DFT results

According to r²SCAN + Boltzmann transport with a constant mean free path, orthorhombic ZrNiH3 (#63) (geometry optimized at the r²SCAN level, axis convention a < c < b) (remark: this method missed its lab check) has a 295 K Hall concentration (unsigned, from the mean Hall coefficient) of 7.18 ×10²² cm⁻³ and a μH(295 K) per nm of mean free path of 0.606 cm2/V·s.

At the r²SCAN + Boltzmann transport with a constant mean free path level, trigonal Li7Pb2 (#164) (structure optimized with r2SCAN) (remark: this method missed its lab check; so anisotropic that a polycrystal's value can lie far from the mean) shows a 295 K Hall concentration (unsigned, from the mean Hall coefficient) of 0.676 ×10²² cm⁻³ and a μH(295 K) per nm of mean free path of 3.79 cm2/V·s.

At the HSE06 + Boltzmann transport with a constant mean free path level, cubic Li2AuBi (#216) (structure optimized with r2SCAN) (remark: the same calculation in r2SCAN missed its lab check; the lattice has imaginary phonons at 295 K in one or more functionals) shows a 295 K Hall concentration (unsigned, from the mean Hall coefficient) of 0.584 ×10²² cm⁻³ and a μH(295 K) per nm of mean free path of 2.42 cm2/V·s.

According to r²SCAN + Boltzmann transport with a constant mean free path, orthorhombic RbAu3Ga2 (#62) (r2SCAN-optimized geometry with lattice parameters b < c < a) (remark: this method missed its lab check; the bands' parts of the mean Hall coefficient nearly cancel, so unequal scattering could change even its sign; so anisotropic that a polycrystal's value can lie far from the mean) has a 295 K Hall concentration (unsigned, from the mean Hall coefficient) of 1.34 ×10²² cm⁻³ and a μH(295 K) per nm of mean free path of 1.51 cm2/V·s.

According to HSE06 + Boltzmann transport with a constant mean free path, hexagonal Zr5Ge3 (#193) (structure optimized with r2SCAN) (remark: the same calculation in r2SCAN missed its lab check) has a 295 K Hall concentration (unsigned, from the mean Hall coefficient) of 1.30 ×10²² cm⁻³ and a μH(295 K) per nm of mean free path of 1.79 cm2/V·s.

At the r²SCAN with spin–orbit coupling + Boltzmann transport with a constant mean free path level, cubic Li2MgIn (#225) (structure optimized with r2SCAN) (remark: the same calculation in r2SCAN missed its lab check) shows a 295 K Hall concentration (unsigned, from the mean Hall coefficient) of 5.25 ×10²² cm⁻³ and a μH(295 K) per nm of mean free path of 1.01 cm2/V·s.

According to HSE06 + Boltzmann transport with a constant mean free path, tetragonal Ti2Ga3 (#83) (structure optimized with r2SCAN) (remark: the same calculation in r2SCAN missed its lab check; the mean Hall coefficient's sign depends on the scattering that is assumed) has a 295 K Hall concentration (unsigned, from the mean Hall coefficient) of 4.86 ×10²² cm⁻³ and a μH(295 K) per nm of mean free path of 0.825 cm2/V·s.

According to HSE06 + Boltzmann transport with a constant mean free path, cubic Na2CdPb (#216) (structure optimized with r2SCAN) (remark: the same calculation in r2SCAN missed its lab check) has a 295 K Hall concentration (unsigned, from the mean Hall coefficient) of 0.266 ×10²² cm⁻³ and a μH(295 K) per nm of mean free path of 3.88 cm2/V·s.

According to HSE06 + Boltzmann transport with a constant mean free path, orthorhombic Ti3Rh5 (#55) (r²SCAN geometry, c < a < b setting) (remark: the same calculation in r2SCAN missed its lab check) has a 295 K Hall concentration (unsigned, from the mean Hall coefficient) of 1.39 ×10²² cm⁻³ and a μH(295 K) per nm of mean free path of 2.36 cm2/V·s.

According to LAK + Boltzmann transport with a constant mean free path, orthorhombic K6ZnBi5 (#59) (geometry optimized at the r²SCAN level, axis convention a < c < b) (remark: the same calculation in r2SCAN missed its lab check; without dispersion, so weakly bound layers or chains may lie too far apart; its Fermi surface is small, so slight doping could change this greatly; the mean Hall coefficient's sign depends on the scattering that is assumed; so anisotropic that a polycrystal's value can lie far from the mean; numerically unsure, as it hardly conducts in one direction) has a 295 K Hall concentration (unsigned, from the mean Hall coefficient) of 0.430 ×10²² cm⁻³.

According to PBEsol + Boltzmann transport with a constant mean free path, LuNiGa4 (Cmcm) (r2SCAN structure, axes a < c < b) (remark: the same calculation in r2SCAN missed its lab check; so anisotropic that a polycrystal's value can lie far from the mean) has a 295 K Hall concentration (unsigned, from the mean Hall coefficient) of 2.43 ×10²² cm⁻³ and a μH(295 K) per nm of mean free path of 1.63 cm2/V·s.

At the PBEsol + Boltzmann transport with a constant mean free path level, tetragonal CsRh2As2 (#139) (structure optimized with r2SCAN) (remark: the same calculation in r2SCAN missed its lab check; so anisotropic that a polycrystal's value can lie far from the mean) shows a 295 K Hall concentration (unsigned, from the mean Hall coefficient) of 0.767 ×10²² cm⁻³ and a μH(295 K) per nm of mean free path of 3.05 cm2/V·s.

At the r²SCAN with spin–orbit coupling + Boltzmann transport with a constant mean free path level, hexagonal TlBi2 (#191) (structure optimized with r2SCAN) (remark: the same calculation in r2SCAN missed its lab check; without dispersion, so weakly bound layers or chains may lie too far apart; the lattice has imaginary phonons at 295 K in one or more functionals) shows a 295 K Hall concentration (unsigned, from the mean Hall coefficient) of 3.68 ×10²² cm⁻³ and a μH(295 K) per nm of mean free path of 1.31 cm2/V·s.

At the PBEsol + Boltzmann transport with a constant mean free path level, tetragonal LaNi2Sn2 (#129) (structure optimized with r2SCAN) (remark: the same calculation in r2SCAN missed its lab check) shows a 295 K Hall concentration (unsigned, from the mean Hall coefficient) of 13.6 ×10²² cm⁻³ and a μH(295 K) per nm of mean free path of 0.362 cm2/V·s.

At the HSE06 + Boltzmann transport with a constant mean free path level, LaAuIn (P-62m) (r2SCAN structure) (remark: the same calculation in r2SCAN missed its lab check; so anisotropic that a polycrystal's value can lie far from the mean) shows a 295 K Hall concentration (unsigned, from the mean Hall coefficient) of 0.818 ×10²² cm⁻³ and a μH(295 K) per nm of mean free path of 2.85 cm2/V·s.

According to PBEsol + Boltzmann transport with a constant mean free path, rhombohedral BaPb3 (#166) (structure optimized with r2SCAN) (remark: the same calculation in r2SCAN missed its lab check; so anisotropic that a polycrystal's value can lie far from the mean) has a 295 K Hall concentration (unsigned, from the mean Hall coefficient) of 1.20 ×10²² cm⁻³ and a μH(295 K) per nm of mean free path of 2.44 cm2/V·s.